Relaxed structures from a DFT study of Be on Al's site next to C on N's site in AlN (P63mc)

They can include metastable forms and reference structures, such as a clean host or a free molecule. Learned potentials proposed many of the starting structures, and made any amorphous part.

A periodic cell (Al149BeCN149), relaxed in HSE06:
300
Lattice="15.5237 0 0 -7.7618 13.4439 0 0 0 14.9044" pbc="T T T"
Al -0.003 1.792 0.001
Al 3.104 1.792 -0.001
Al 6.211 1.792 0.001
Al 1.551 4.482 -0.001
Al 4.657 4.482 -0.001
Al 3.104 7.173 0.001
N 0 1.794 1.899
N 3.104 1.794 1.897
N 6.208 1.794 1.899
N 9.296 1.829 1.891
N 12.436 1.829 1.891
N -1.547 4.49 1.894
N 1.553 4.481 1.897
N 4.655 4.481 1.897
N 7.755 4.49 1.894
N 10.866 4.489 1.898
N -3.106 7.171 1.897
N -0.004 7.161 1.894
N 3.104 7.169 1.899
N 6.213 7.161 1.894
N 9.314 7.171 1.897
N 1.529 9.825 1.891
N 4.679 9.825 1.891
N -4.658 9.859 1.897
N -1.559 9.856 1.898
N 7.767 9.856 1.898
N -6.2 12.55 1.894
N -3.115 12.55 1.894
N -0.041 12.546 1.891
N 6.249 12.546 1.891
C 3.104 12.548 2.167
Al 1.553 0.897 2.481
Al 4.656 0.897 2.481
Al 7.764 0.895 2.478
Al 13.968 0.895 2.478
Al 10.866 1.014 2.484
Al 0 3.586 2.481
Al 3.104 3.585 2.482
Al 6.208 3.586 2.481
Al 9.304 3.607 2.48
Al 12.428 3.607 2.48
Al -1.553 6.275 2.482
Al 1.552 6.273 2.481
Al 4.656 6.273 2.481
Al 7.762 6.275 2.482
Al 10.866 6.278 2.483
Al -0.015 8.943 2.48
Al 6.223 8.943 2.48
Al -3.109 8.961 2.483
Al 3.104 8.966 2.478
Al 9.317 8.961 2.483
Al -1.577 11.65 2.48
Al 1.451 11.593 2.484
Al 4.758 11.593 2.484
Al 7.785 11.65 2.48
Al -4.658 11.651 2.482
N 1.552 0.896 4.381
N 4.656 0.896 4.381
N 7.761 0.897 4.379
N 10.866 0.906 4.391
N 13.971 0.897 4.379
N -0.001 3.586 4.381
N 3.104 3.585 4.382
N 6.209 3.586 4.381
N 9.313 3.589 4.381
N 12.419 3.589 4.381
N -1.554 6.275 4.381
N 1.551 6.274 4.381
N 4.657 6.274 4.381
N 7.762 6.275 4.381
N 10.866 6.275 4.382
N -3.106 8.962 4.382
N -0.003 8.96 4.381
N 3.104 8.962 4.379
N 6.212 8.96 4.381
N 9.315 8.962 4.382
N 1.544 11.647 4.392
N 4.664 11.647 4.391
N -4.658 11.651 4.381
N -1.557 11.651 4.381
N 7.765 11.651 4.381
Al 0.001 1.794 4.965
Al 3.104 1.793 4.967
Al 6.207 1.794 4.965
Al 9.304 1.799 4.971
Al 12.428 1.799 4.971
Al -1.551 4.484 4.969
Al 1.552 4.482 4.967
Al 4.656 4.482 4.967
Al 7.76 4.484 4.969
Al 10.866 4.484 4.968
Al -3.106 7.171 4.968
Al -0.002 7.168 4.969
Al 3.104 7.168 4.965
Al 6.21 7.168 4.969
Al 9.314 7.171 4.968
Al 1.551 9.848 4.971
Al 4.657 9.848 4.97
Al -4.658 9.859 4.968
Al -1.555 9.858 4.968
Al 7.763 9.858 4.968
Al -6.208 12.548 4.969
Al -3.108 12.548 4.969
Al 3.104 12.548 4.967
Al -0.011 12.554 4.971
Al 6.219 12.554 4.97
N -0.001 1.793 6.864
N 3.104 1.793 6.865
N 6.209 1.793 6.864
N 9.312 1.794 6.867
N 12.42 1.794 6.867
N -1.553 4.482 6.866
N 1.552 4.482 6.865
N 4.657 4.482 6.865
N 7.761 4.482 6.866
N 10.866 4.482 6.866
N -3.105 7.17 6.866
N -0.001 7.17 6.867
N 3.104 7.171 6.864
N 6.209 7.17 6.866
N 9.313 7.17 6.866
N -4.658 9.86 6.866
N -1.553 9.859 6.866
N 1.552 9.858 6.867
N 4.657 9.858 6.867
N 7.761 9.859 6.866
N -6.21 12.548 6.866
N -3.106 12.548 6.867
N -0.002 12.549 6.867
N 3.104 12.548 6.863
N 6.21 12.549 6.867
Al 1.552 0.897 7.452
Al 4.656 0.897 7.452
Al 7.76 0.898 7.454
Al 10.866 0.898 7.451
Al 13.972 0.898 7.454
Al 0 3.586 7.452
Al 3.104 3.585 7.451
Al 6.208 3.586 7.452
Al 9.313 3.587 7.453
Al 12.419 3.587 7.453
Al -1.553 6.274 7.453
Al 1.552 6.274 7.452
Al 4.656 6.274 7.452
Al 7.761 6.274 7.453
Al 10.866 6.275 7.452
Al -3.106 8.963 7.452
Al -0.002 8.962 7.453
Al 3.104 8.961 7.454
Al 6.21 8.962 7.453
Al 9.314 8.963 7.452
Al -4.658 11.652 7.453
Al -1.554 11.651 7.453
Al 1.551 11.651 7.451
Al 4.657 11.651 7.451
Al 7.763 11.651 7.453
N 1.552 0.897 9.35
N 4.657 0.897 9.35
N 10.866 0.896 9.348
N -0.001 3.585 9.35
N 3.104 3.585 9.349
N 6.209 3.585 9.35
N 1.552 6.275 9.35
N 4.656 6.275 9.35
N 10.866 6.274 9.35
N -3.105 8.963 9.35
N 9.313 8.963 9.35
N 1.552 11.652 9.348
N 4.656 11.652 9.348
N 7.762 0.896 9.352
N 13.97 0.896 9.352
N 9.314 3.585 9.351
N 12.418 3.585 9.351
N -1.553 6.274 9.351
N 7.761 6.274 9.351
N 0 8.964 9.351
N 3.104 8.964 9.352
N 6.208 8.964 9.351
N -4.658 11.652 9.351
N -1.552 11.652 9.351
N 7.761 11.652 9.351
Al 0 1.793 9.937
Al 3.104 1.793 9.936
Al 6.209 1.793 9.937
Al 9.315 1.792 9.937
Al 12.417 1.792 9.937
Al -1.553 4.481 9.937
Al 1.552 4.482 9.936
Al 4.656 4.482 9.936
Al 7.761 4.481 9.937
Al 10.866 4.482 9.937
Al -3.105 7.171 9.936
Al 0 7.171 9.937
Al 3.104 7.17 9.937
Al 6.209 7.171 9.937
Al 9.314 7.171 9.936
Al -4.658 9.859 9.936
Al -1.553 9.859 9.937
Al 1.552 9.86 9.937
Al 4.657 9.86 9.937
Al 7.761 9.859 9.937
Al -6.21 12.548 9.937
Al -3.105 12.548 9.937
Al 0 12.547 9.937
Al 3.104 12.548 9.935
Al 6.208 12.547 9.937
N -0.001 1.793 11.834
N 3.104 1.793 11.834
N 6.21 1.793 11.834
N 9.316 1.791 11.836
N 12.416 1.791 11.836
N -1.554 4.481 11.835
N 1.552 4.482 11.834
N 4.657 4.482 11.834
N 7.762 4.481 11.835
N 10.866 4.481 11.833
N -3.106 7.171 11.834
N 0 7.172 11.835
N 3.104 7.171 11.834
N 6.208 7.172 11.835
N 9.314 7.171 11.834
N -4.658 9.859 11.834
N -1.553 9.86 11.833
N 1.552 9.862 11.836
N 4.656 9.862 11.836
N 7.761 9.86 11.833
N -6.211 12.548 11.835
N -3.104 12.548 11.835
N 0.002 12.547 11.836
N 3.104 12.548 11.834
N 6.206 12.547 11.836
Al 1.551 0.897 12.421
Al 4.657 0.897 12.421
Al 7.761 0.897 12.423
Al 10.866 0.896 12.426
Al 13.971 0.897 12.423
Al -0.001 3.585 12.421
Al 3.104 3.585 12.42
Al 6.209 3.585 12.421
Al 9.315 3.584 12.422
Al 12.417 3.584 12.422
Al -1.553 6.274 12.42
Al 1.552 6.275 12.421
Al 4.656 6.275 12.421
Al 7.761 6.274 12.42
Al 10.866 6.274 12.42
Al -3.105 8.963 12.42
Al 0 8.965 12.422
Al 3.104 8.963 12.423
Al 6.208 8.965 12.422
Al 9.313 8.963 12.42
Al -4.658 11.652 12.42
Al -1.551 11.652 12.422
Al 1.553 11.652 12.426
Al 4.656 11.652 12.426
Al 7.759 11.652 12.422
N 10.866 0.814 14.335
N 1.551 0.897 14.318
N 4.657 0.897 14.318
N 7.76 0.898 14.317
N 13.972 0.898 14.317
N -0.001 3.585 14.318
N 3.104 3.585 14.318
N 6.209 3.585 14.318
N 9.319 3.57 14.318
N 12.413 3.57 14.318
N -1.553 6.274 14.316
N 1.552 6.275 14.318
N 4.656 6.275 14.318
N 7.761 6.274 14.316
N 10.866 6.272 14.318
N -3.103 8.964 14.318
N 0.01 8.976 14.318
N 3.104 8.961 14.317
N 6.199 8.976 14.318
N 9.312 8.964 14.318
N -4.658 11.652 14.316
N -1.537 11.654 14.318
N 1.624 11.693 14.335
N 4.585 11.693 14.335
N 7.745 11.654 14.318
Be 3.104 12.548 14.44
Al 9.328 1.76 14.898
Al 12.404 1.76 14.898
Al -1.557 4.476 14.9
Al 7.765 4.476 14.9
Al 10.866 4.476 14.902
Al -3.105 7.17 14.902
Al 0.002 7.176 14.9
Al 6.206 7.176 14.9
Al 9.313 7.17 14.902
Al -4.658 9.86 14.902
Al -1.548 9.862 14.902
Al 1.573 9.888 14.898
Al 4.635 9.888 14.898
Al 7.756 9.862 14.902
Al -6.217 12.548 14.9
Al -3.099 12.548 14.9
Al 0.035 12.552 14.898
Al 6.173 12.552 14.898

A periodic cell (Al149BeCN149, charge -1, net moment 1 μB), relaxed in HSE06:
300
Lattice="15.5237 0 0 -7.7618 13.4439 0 0 0 14.9044" pbc="T T T"
Al -0.008 1.789 0.003
Al 3.104 1.791 0.002
Al 6.216 1.789 0.003
Al 9.337 1.755 0.001
Al 12.395 1.755 0.001
Al -1.559 4.475 -0.001
Al 1.55 4.483 0.002
Al 4.658 4.483 0.002
Al 7.767 4.475 -0.001
Al 10.866 4.472 0
Al -3.105 7.17 0
Al 0.003 7.179 -0.001
Al 3.104 7.179 0.003
Al 6.206 7.179 -0.001
Al 9.313 7.17 0
Al -4.658 9.86 0
Al -1.545 9.864 0
Al 1.573 9.898 0.001
Al 4.635 9.898 0.001
Al 7.753 9.864 0
Al -6.219 12.547 -0.001
Al -3.097 12.547 -0.001
Al 0.044 12.547 0.001
Al 6.165 12.547 0.001
N 0.001 1.794 1.901
N 3.104 1.794 1.9
N 6.207 1.794 1.901
N 9.296 1.831 1.896
N 12.436 1.831 1.896
N -1.548 4.49 1.897
N 1.552 4.481 1.9
N 4.656 4.481 1.9
N 7.756 4.49 1.897
N 10.866 4.491 1.899
N -3.106 7.171 1.899
N -0.006 7.162 1.897
N 3.104 7.169 1.901
N 6.214 7.162 1.897
N 9.315 7.171 1.899
N 1.527 9.824 1.896
N 4.681 9.825 1.896
N -4.658 9.858 1.899
N -1.561 9.854 1.899
N 7.769 9.855 1.899
N -6.2 12.548 1.897
N -3.115 12.548 1.897
N -0.043 12.544 1.896
N 6.251 12.544 1.896
C 3.104 12.548 1.979
Al 1.55 0.896 2.482
Al 4.658 0.896 2.482
Al 7.772 0.891 2.476
Al 10.866 0.944 2.464
Al 13.96 0.891 2.477
Al -0.002 3.585 2.482
Al 3.104 3.585 2.484
Al 6.21 3.585 2.482
Al 9.308 3.599 2.482
Al 12.424 3.599 2.482
Al -1.553 6.274 2.484
Al 1.552 6.276 2.482
Al 4.657 6.276 2.482
Al 7.761 6.274 2.484
Al 10.866 6.277 2.485
Al -3.107 8.962 2.485
Al -0.009 8.951 2.482
Al 3.104 8.975 2.477
Al 6.218 8.951 2.482
Al 9.316 8.962 2.485
Al 1.511 11.628 2.464
Al 4.697 11.628 2.464
Al -4.658 11.652 2.484
Al -1.567 11.65 2.482
Al 7.776 11.65 2.482
N 1.553 0.896 4.383
N 4.655 0.896 4.383
N 7.76 0.897 4.38
N 10.866 0.92 4.39
N 13.972 0.897 4.38
N 0 3.587 4.383
N 3.104 3.585 4.384
N 6.209 3.587 4.383
N 9.311 3.594 4.384
N 12.421 3.594 4.384
N -1.554 6.275 4.384
N 1.551 6.273 4.383
N 4.657 6.273 4.383
N 7.762 6.275 4.384
N 10.866 6.277 4.384
N -3.108 8.962 4.384
N -0.007 8.956 4.384
N 3.104 8.962 4.38
N 6.215 8.956 4.384
N 9.316 8.962 4.384
N -1.562 11.649 4.384
N 1.531 11.64 4.391
N 4.677 11.64 4.39
N 7.77 11.649 4.384
N -4.658 11.651 4.384
Al 3.104 12.548 4.914
Al -0.002 1.792 4.964
Al 3.104 1.793 4.967
Al 6.211 1.792 4.964
Al 9.312 1.797 4.963
Al 12.42 1.797 4.963
Al -1.553 4.483 4.969
Al 1.551 4.482 4.967
Al 4.657 4.482 4.967
Al 7.761 4.483 4.969
Al 10.866 4.482 4.968
Al -3.105 7.17 4.969
Al -0.002 7.169 4.969
Al 3.104 7.173 4.964
Al 6.21 7.169 4.969
Al 9.314 7.171 4.969
Al -4.658 9.859 4.969
Al -1.554 9.859 4.968
Al 1.549 9.856 4.963
Al 4.659 9.856 4.963
Al 7.762 9.859 4.968
Al -6.209 12.548 4.969
Al -3.107 12.548 4.969
Al -0.005 12.547 4.963
Al 6.213 12.547 4.963
N 3.104 12.548 6.838
N 0.001 1.794 6.865
N 3.104 1.793 6.867
N 6.207 1.794 6.865
N 9.309 1.796 6.863
N 12.423 1.796 6.863
N -1.552 4.483 6.868
N 1.552 4.482 6.867
N 4.656 4.482 6.867
N 7.76 4.483 6.868
N 10.866 4.483 6.867
N -3.105 7.17 6.869
N -0.001 7.169 6.868
N 3.104 7.169 6.865
N 6.209 7.169 6.868
N 9.314 7.17 6.869
N -4.658 9.859 6.869
N -1.554 9.859 6.868
N 1.551 9.854 6.864
N 4.657 9.854 6.864
N 7.762 9.859 6.868
N -6.209 12.548 6.868
N -3.107 12.548 6.868
N -0.006 12.55 6.864
N 6.214 12.55 6.864
Al 7.761 0.897 7.449
Al 10.866 0.893 7.432
Al 13.97 0.897 7.45
Al 3.104 8.963 7.45
Al 1.555 11.654 7.432
Al 4.653 11.654 7.432
Al 1.551 0.897 7.453
Al 4.657 0.897 7.453
Al -0.001 3.585 7.453
Al 3.104 3.585 7.453
Al 6.209 3.585 7.453
Al 9.313 3.584 7.452
Al 12.419 3.584 7.452
Al -1.553 6.274 7.455
Al 1.552 6.275 7.453
Al 4.656 6.275 7.453
Al 7.761 6.274 7.455
Al 10.866 6.273 7.454
Al -3.105 8.963 7.454
Al 0.001 8.964 7.452
Al 6.208 8.964 7.452
Al 9.313 8.963 7.454
Al -4.658 11.652 7.455
Al -1.552 11.653 7.452
Al 7.76 11.653 7.452
N 7.761 0.897 9.348
N 10.866 0.897 9.332
N 13.971 0.897 9.348
N 9.314 3.585 9.35
N 3.104 8.963 9.348
N 1.552 11.652 9.332
N 4.657 11.652 9.332
N 1.552 0.897 9.351
N 4.657 0.897 9.351
N -0.001 3.585 9.351
N 3.104 3.585 9.351
N 6.209 3.585 9.351
N 12.418 3.585 9.35
N -1.553 6.274 9.353
N 1.552 6.274 9.351
N 4.656 6.274 9.351
N 7.761 6.274 9.353
N 10.866 6.274 9.352
N -3.105 8.963 9.352
N 0 8.963 9.35
N 6.208 8.963 9.35
N 9.314 8.963 9.352
N -4.658 11.652 9.353
N -1.553 11.652 9.35
N 7.761 11.652 9.35
Al -0.003 1.791 9.938
Al 3.104 1.792 9.938
Al 6.212 1.791 9.938
Al 9.318 1.788 9.935
Al 12.414 1.788 9.935
Al -1.554 4.48 9.939
Al 1.551 4.482 9.938
Al 4.657 4.482 9.938
Al 7.763 4.48 9.939
Al 10.866 4.48 9.938
Al -3.105 7.17 9.939
Al 0 7.173 9.939
Al 3.104 7.174 9.938
Al 6.208 7.173 9.939
Al 9.314 7.17 9.939
Al -4.658 9.859 9.939
Al -1.551 9.86 9.938
Al 1.553 9.866 9.935
Al 4.655 9.866 9.935
Al 7.759 9.86 9.938
Al -6.212 12.548 9.939
Al -3.103 12.548 9.939
Al 0.006 12.546 9.935
Al 3.104 12.548 9.923
Al 6.202 12.546 9.935
N -0.002 1.792 11.834
N 3.104 1.792 11.836
N 6.21 1.792 11.834
N 9.318 1.789 11.831
N 12.414 1.789 11.831
N -1.554 4.48 11.836
N 1.551 4.482 11.836
N 4.657 4.482 11.836
N 7.763 4.48 11.836
N 10.866 4.481 11.834
N -3.106 7.171 11.835
N 0 7.172 11.836
N 3.104 7.172 11.834
N 6.208 7.173 11.836
N 9.314 7.171 11.835
N -4.658 9.859 11.835
N -1.552 9.86 11.834
N 1.554 9.865 11.831
N 4.655 9.865 11.831
N 7.761 9.86 11.834
N -6.212 12.547 11.836
N -3.103 12.547 11.836
N 0.005 12.547 11.831
N 3.104 12.548 11.806
N 6.203 12.547 11.831
Al 1.549 0.896 12.424
Al 4.659 0.896 12.423
Al 7.767 0.893 12.424
Al 10.866 0.878 12.442
Al 13.965 0.893 12.424
Al -0.002 3.584 12.424
Al 3.104 3.585 12.423
Al 6.21 3.584 12.423
Al 9.317 3.577 12.424
Al 12.415 3.577 12.424
Al -1.552 6.274 12.423
Al 1.553 6.277 12.424
Al 4.656 6.277 12.424
Al 7.761 6.274 12.423
Al 10.866 6.272 12.423
Al -3.103 8.964 12.423
Al 0.006 8.97 12.424
Al 3.104 8.97 12.424
Al 6.203 8.97 12.424
Al 9.311 8.964 12.423
Al -4.658 11.652 12.423
Al -1.544 11.654 12.424
Al 1.568 11.661 12.442
Al 4.64 11.661 12.442
Al 7.752 11.654 12.424
N 10.866 0.831 14.326
N 1.551 0.897 14.32
N 4.657 0.897 14.32
N 7.76 0.897 14.317
N 13.972 0.897 14.317
N 0 3.585 14.32
N 3.104 3.585 14.32
N 6.209 3.585 14.32
N 9.318 3.573 14.318
N 12.414 3.573 14.318
N -1.552 6.274 14.319
N 1.553 6.275 14.32
N 4.656 6.275 14.32
N 7.76 6.274 14.319
N 10.866 6.272 14.319
N -3.103 8.964 14.319
N 0.009 8.973 14.318
N 3.104 8.962 14.317
N 6.2 8.973 14.318
N 9.312 8.964 14.319
N -4.658 11.653 14.319
N -1.54 11.655 14.318
N 1.609 11.685 14.326
N 4.6 11.685 14.326
N 7.748 11.655 14.318
Be 3.104 12.548 14.694

A periodic cell (Al149BeCN149, charge -2), relaxed in HSE06:
300
Lattice="15.5237 0 0 -7.7618 13.4439 0 0 0 14.9044" pbc="T T T"
Al 0.004 1.791 0.004
Al 3.104 1.791 0.003
Al 6.204 1.791 0.004
Al 9.331 1.761 0.002
Al 12.401 1.761 0.002
Al -1.551 4.481 0.002
Al 1.552 4.482 0.003
Al 4.656 4.482 0.003
Al 7.76 4.481 0.002
Al -3.104 7.167 0
Al 0.003 7.175 0.002
Al 3.104 7.173 0.003
Al 6.205 7.175 0.002
Al 9.313 7.167 0
Al -4.658 9.86 0.001
Al -1.541 9.865 -0.001
Al 1.568 9.885 0.001
Al 4.641 9.885 0.002
Al 7.749 9.866 -0.001
Al -6.221 12.548 0
Al -3.095 12.548 0
Be 3.104 12.54 0.044
N 0.014 1.796 1.905
N 3.104 1.793 1.903
N 6.194 1.796 1.905
N 9.274 1.814 1.927
N 12.459 1.814 1.927
N -1.545 4.49 1.903
N 1.554 4.482 1.903
N 4.654 4.482 1.903
N 7.753 4.49 1.903
N 10.866 4.482 1.9
N -3.105 7.171 1.901
N 0 7.167 1.903
N 3.104 7.163 1.903
N 6.209 7.167 1.903
N 9.313 7.171 1.901
N 1.548 9.84 1.905
N 4.661 9.84 1.905
N -4.658 9.858 1.901
N -1.554 9.856 1.9
N 7.763 9.856 1.9
N -6.208 12.547 1.901
N -3.108 12.547 1.901
N -0.005 12.549 1.902
N 3.104 12.502 1.894
N 6.213 12.549 1.902
Al 10.866 0.865 2.333
Al 1.572 11.654 2.447
Al 4.636 11.654 2.447
Al 1.553 0.895 2.486
Al 4.655 0.895 2.486
Al 7.757 0.895 2.481
Al 13.975 0.895 2.481
Al -0.001 3.584 2.485
Al 3.104 3.584 2.486
Al 6.209 3.584 2.485
Al 9.31 3.582 2.482
Al 12.422 3.582 2.482
Al -1.551 6.274 2.485
Al 1.552 6.274 2.486
Al 4.656 6.274 2.486
Al 7.76 6.274 2.485
Al 10.866 6.269 2.48
Al -3.104 8.963 2.483
Al 0.002 8.963 2.482
Al 3.104 8.964 2.48
Al 6.206 8.963 2.482
Al 9.312 8.963 2.483
Al -4.658 11.652 2.483
Al -1.545 11.654 2.476
Al 7.753 11.654 2.476
N 10.866 0.897 4.327
N 1.555 0.895 4.386
N 4.653 0.895 4.386
N 7.75 0.893 4.384
N 13.982 0.893 4.384
N 0.001 3.586 4.385
N 3.104 3.584 4.387
N 6.207 3.586 4.385
N 9.312 3.596 4.384
N 12.42 3.596 4.384
N -1.553 6.276 4.386
N 1.551 6.272 4.386
N 4.657 6.272 4.386
N 7.761 6.276 4.386
N 10.866 6.278 4.382
N -3.107 8.962 4.384
N -0.005 8.958 4.384
N 3.104 8.957 4.382
N 6.213 8.958 4.384
N 9.315 8.962 4.384
N -4.658 11.65 4.384
N -1.559 11.648 4.38
N 1.542 11.643 4.371
N 4.666 11.643 4.371
N 7.767 11.648 4.379
Al 9.325 1.784 4.925
Al 12.407 1.784 4.925
Al 3.104 12.555 4.911
Al -0.002 1.79 4.967
Al 3.104 1.791 4.971
Al 6.21 1.79 4.967
Al -1.554 4.481 4.967
Al 1.551 4.481 4.97
Al 4.657 4.481 4.97
Al 7.763 4.481 4.967
Al 10.866 4.482 4.963
Al -3.106 7.17 4.968
Al -0.001 7.171 4.97
Al 3.104 7.172 4.969
Al 6.209 7.171 4.97
Al 9.314 7.17 4.968
Al -4.658 9.858 4.969
Al -1.552 9.859 4.966
Al 1.552 9.862 4.955
Al 4.656 9.862 4.955
Al 7.76 9.859 4.966
Al -6.212 12.545 4.967
Al -3.104 12.545 4.967
Al 0.002 12.543 4.952
Al 6.206 12.544 4.952
N 9.313 1.793 6.838
N 12.419 1.793 6.838
N 3.104 12.547 6.83
N 0.002 1.794 6.865
N 3.104 1.792 6.87
N 6.206 1.794 6.865
N -1.551 4.483 6.865
N 1.553 4.481 6.869
N 4.656 4.481 6.869
N 7.759 4.483 6.865
N 10.866 4.485 6.861
N -3.106 7.171 6.868
N -0.001 7.17 6.869
N 3.104 7.169 6.868
N 6.209 7.17 6.869
N 9.314 7.171 6.868
N -4.658 9.858 6.869
N -1.554 9.858 6.867
N 1.551 9.855 6.857
N 4.657 9.855 6.857
N 7.762 9.858 6.867
N -6.21 12.546 6.868
N -3.106 12.546 6.868
N -0.004 12.546 6.853
N 6.212 12.546 6.853
Al 7.768 0.894 7.437
Al 10.866 0.893 7.422
Al 13.964 0.894 7.437
Al 9.315 3.578 7.439
Al 12.417 3.578 7.439
Al 3.104 8.967 7.449
Al 1.556 11.654 7.43
Al 4.652 11.654 7.43
Al 1.55 0.895 7.454
Al 4.659 0.895 7.454
Al -0.002 3.584 7.453
Al 3.104 3.585 7.455
Al 6.21 3.584 7.453
Al -1.553 6.273 7.455
Al 1.552 6.275 7.455
Al 4.656 6.275 7.455
Al 7.761 6.273 7.455
Al 10.866 6.271 7.454
Al -3.104 8.963 7.456
Al 0.003 8.966 7.453
Al 6.205 8.966 7.453
Al 9.312 8.963 7.456
Al -4.658 11.652 7.456
Al -1.548 11.653 7.453
Al 7.756 11.653 7.453
N 7.762 0.894 9.333
N 10.866 0.896 9.314
N 13.97 0.894 9.333
N -0.001 3.585 9.349
N 6.209 3.585 9.349
N 9.314 3.585 9.335
N 12.418 3.585 9.335
N 3.104 8.965 9.346
N 1.55 11.651 9.323
N 4.658 11.651 9.323
N 1.551 0.895 9.351
N 4.657 0.895 9.351
N 3.104 3.585 9.352
N -1.553 6.274 9.352
N 1.552 6.274 9.352
N 4.656 6.274 9.352
N 7.761 6.274 9.352
N 10.866 6.274 9.352
N -3.104 8.963 9.354
N 0.001 8.964 9.35
N 6.207 8.964 9.35
N 9.313 8.963 9.354
N -4.658 11.652 9.354
N -1.55 11.652 9.351
N 7.758 11.652 9.351
Al -0.009 1.788 9.937
Al 3.104 1.791 9.94
Al 6.217 1.788 9.937
Al 9.321 1.786 9.932
Al 12.411 1.786 9.932
Al -1.558 4.476 9.938
Al 1.55 4.481 9.94
Al 4.659 4.481 9.94
Al 7.767 4.476 9.938
Al 10.866 4.473 9.937
Al -3.105 7.169 9.942
Al 0 7.174 9.941
Al 3.104 7.176 9.94
Al 6.208 7.174 9.941
Al 9.314 7.169 9.942
Al -4.658 9.859 9.942
Al -1.549 9.862 9.943
Al 1.555 9.872 9.943
Al 4.653 9.872 9.943
Al 7.757 9.862 9.943
Al -6.215 12.547 9.943
Al -3.101 12.547 9.943
Al 0.013 12.548 9.942
Al 3.104 12.549 9.925
Al 6.195 12.548 9.942
N 0 1.792 11.831
N 3.104 1.792 11.835
N 6.208 1.792 11.831
N 9.308 1.795 11.807
N 12.424 1.795 11.807
N -1.553 4.482 11.833
N 1.552 4.482 11.836
N 4.656 4.482 11.836
N 7.762 4.482 11.833
N 10.866 4.479 11.832
N -3.106 7.17 11.838
N 0 7.173 11.837
N 3.104 7.171 11.835
N 6.208 7.173 11.837
N 9.314 7.171 11.838
N -4.658 9.859 11.839
N -1.551 9.861 11.838
N 1.554 9.865 11.834
N 4.654 9.865 11.834
N 7.759 9.861 11.838
N -6.213 12.546 11.839
N -3.102 12.546 11.839
N 0.01 12.548 11.835
N 3.104 12.536 11.785
N 6.198 12.548 11.835
Al 1.547 0.897 12.425
Al 4.661 0.897 12.425
Al 7.778 0.898 12.433
Al 13.954 0.898 12.433
Al -0.005 3.582 12.423
Al 3.104 3.584 12.424
Al 6.213 3.582 12.423
Al 9.317 3.565 12.431
Al 12.415 3.565 12.431
Al -1.552 6.271 12.425
Al 1.552 6.276 12.424
Al 4.656 6.276 12.424
Al 7.76 6.271 12.425
Al 10.866 6.265 12.427
Al -3.101 8.964 12.427
Al 0.01 8.972 12.43
Al 3.104 8.973 12.428
Al 6.198 8.972 12.43
Al 9.31 8.964 12.427
Al -4.658 11.654 12.427
Al -1.535 11.658 12.432
Al 7.743 11.658 12.432
Al 10.866 0.867 12.501
Al 1.587 11.673 12.477
Al 4.622 11.673 12.477
N 1.561 0.898 14.321
N 4.647 0.898 14.321
N 7.722 0.904 14.32
N 14.01 0.904 14.32
N 0.008 3.589 14.321
N 3.104 3.586 14.322
N 6.2 3.589 14.321
N 9.294 3.602 14.321
N 12.438 3.602 14.321
N -1.547 6.279 14.322
N 1.553 6.271 14.322
N 4.655 6.271 14.322
N 7.755 6.279 14.322
N 10.866 6.272 14.323
N 3.104 8.947 14.321
N -3.103 8.964 14.323
N 0.003 8.958 14.324
N 6.205 8.958 14.324
N 9.312 8.964 14.323
N 1.576 11.637 14.344
N 4.633 11.637 14.344
N -4.658 11.653 14.323
N -1.544 11.656 14.326
N 7.752 11.656 14.326
C 10.866 0.797 14.404
Al 10.866 4.456 14.9
Al 0.059 12.554 14.899
Al 6.149 12.554 14.899
